DFT results

We ran TASK on r2SCAN geometries on cubic SiC (3C, F-43m) with 3.7% of the carbon atoms replaced by germanium (1.8×10²¹ cm⁻³) (periodic dopants in the neutral charge state, lattice vectors of the r2SCAN-relaxed undoped host, spin-orbit effects omitted) (remark: not checked against measurements) and found that its shift of the conduction band minimum on doping, referenced to the host atomic cores is -0.031 eV, its Bloch spectral weight of the CB edge is 97 % and its Ge contribution to the conduction band minimum is 3.3 %. When P63mc 4H-SiC with 2.78% Sn occupancy of the C sublattice (1.3×10²¹ cm⁻³) (ordered neutral h-site dopants, 4 Si neighbors, undoped-host lattice (r2SCAN), site sym. 3m, w/o SOC) is calculated with TASK on r2SCAN geometries (remark: not checked against measurements; another form is close in energy, and other methods may prefer it), the shift of the conduction band minimum on doping, referenced to the host atomic cores is -0.088 eV, the Bloch spectral weight of the CB edge is 91 % and the Sn contribution to the conduction band minimum is 5.5 %. We ran HSE06 on r2SCAN geometries on cubic SiC (3C, F-43m) with 3.7% of the carbon atoms replaced by gallium (1.8×10²¹ cm⁻³) (periodic dopants in the neutral charge state, lattice vectors of the r2SCAN-relaxed undoped host, spin-orbit effects omitted) (remark: not checked against measurements) and found that its shift of the conduction band minimum on doping, referenced to the host atomic cores is 0.042 eV, its Bloch spectral weight of the CB edge is 95 %, its Ga contribution to the conduction band minimum is 4.3 % and its exchange splitting of the conduction band minimum (minority minus majority spin) is 0.016 eV. We ran LAK on r2SCAN geometries on cubic SiC (3C, F-43m) with 3.12% of the carbon atoms replaced by bismuth (1.5×10²¹ cm⁻³) (periodic dopants in the neutral charge state, lattice vectors of the r2SCAN-relaxed undoped host, spin-orbit effects omitted) (remark: not checked against measurements) and found that its shift of the conduction band minimum on doping, referenced to the host atomic cores is -0.192 eV, its Bloch spectral weight of the CB edge is 95 % and its Bi contribution to the conduction band minimum is 3.5 %. When Se-substituted InGaZnO4 (R3m, 2.78% of the O sublattice, 1.4×10²¹ cm⁻³) (crystal with Ga and Zn in separate layers, periodic array of neutral dopants, site beside 1 Ga and 3 Zn, at the undoped r2SCAN lattice, site symmetry m, no spin-orbit coupling) is calculated with HSE06 on r2SCAN geometries (remark: not checked against measurements; another form is close in energy, and other methods may prefer it), the shift of the conduction band minimum on doping, referenced to the host atomic cores is 0.071 eV, the Bloch spectral weight of the CB edge is 97 % and the Se contribution to the conduction band minimum is 1.4 %. We ran r²SCAN on cubic SiC (3C, F-43m) with 6.25% of the carbon atoms replaced by bismuth (3.0×10²¹ cm⁻³) (periodic dopants in the neutral charge state, lattice vectors of the r2SCAN-relaxed undoped host, spin-orbit effects omitted) (remark: not checked against measurements) and found that its shift of the conduction band minimum on doping, referenced to the host atomic cores is -0.255 eV, its Bloch spectral weight of the CB edge is 93 % and its Bi contribution to the conduction band minimum is 5.9 %. When 3C-SiC (F-43m) with N on 6.25% of the Si sites (3.0×10²¹ cm⁻³) (periodic array of neutral dopants, at the undoped r2SCAN lattice, site symmetry 3m, no spin-orbit coupling) is calculated with TASK on r2SCAN geometries (remark: not checked against measurements), the shift of the conduction band minimum on doping, referenced to the host atomic cores is 0.264 eV, the Bloch spectral weight of the CB edge is 81 %, the N contribution to the conduction band minimum is 3.0 % and the exchange splitting of the conduction band minimum (minority minus majority spin) is -0.060 eV. When Zr-substituted InGaZnO4 (R3m, 25% of the Zn sublattice, 3.1×10²¹ cm⁻³) (periodically doped crystal, Ga and Zn segregated by layer, neutral dopants, cell held at the pristine r2SCAN size and shape, no spin-orbit interaction) is calculated with TASK on r2SCAN geometries (remark: not checked against measurements), the shift of the conduction band minimum on doping, referenced to the host atomic cores is -0.287 eV, the Bloch spectral weight of the CB edge is 95 % and the Zr contribution to the conduction band minimum is 1.4 %. We ran LAK on r2SCAN+rVV10 geometries on 2H-phase MoTe2 (P63/mmc) with 2.08% P-for-Te substitution (dopant concentration 5.4×10²⁰ cm⁻³) (layered bulk, neutral dopants in a periodic supercell, undoped r2SCAN+rVV10 lattice parameters, without SOC) (remark: not checked against measurements; its carriers are neither clearly free nor bound) and found that its shift of the conduction band minimum on doping, referenced to the host atomic cores is 0.034 eV, its Bloch spectral weight of the CB edge is 96 %, its P contribution to the conduction band minimum is 0.3 % and its exchange splitting of the conduction band minimum (minority minus majority spin) is 0.021 eV. When 3C-SiC (F-43m) with Ga on 3.12% of the C sites (1.5×10²¹ cm⁻³) (periodic array of neutral dopants, at the undoped r2SCAN lattice, no spin-orbit coupling) is calculated with TASK on r2SCAN geometries (remark: not checked against measurements), the shift of the conduction band minimum on doping, referenced to the host atomic cores is 0.038 eV, the Bloch spectral weight of the CB edge is 96 %, the Ga contribution to the conduction band minimum is 3.2 % and the exchange splitting of the conduction band minimum (minority minus majority spin) is 0.018 eV. When β-Ga2O3 (C2/m) with S on 2.78% of the O sites (1.6×10²¹ cm⁻³) (periodic array of neutral dopants, site beside 3 Ga (1 of them tetrahedral), at the undoped r2SCAN lattice, no spin-orbit coupling) is calculated with TASK on r2SCAN geometries (remark: not checked against measurements), the shift of the conduction band minimum on doping, referenced to the host atomic cores is 0.130 eV, the Bloch spectral weight of the CB edge is 97 % and the S contribution to the conduction band minimum is 1.5 %.